DFT-r2SCAN run on GaNaSe2 [I-42d] finished: mh* (harmonic average over directions) = 0.519 m_0
DFT-PBE run on ZrTiCrN3 [Imm2] finished: d_max from Cr to its first coordination shell = 2.198 angstrom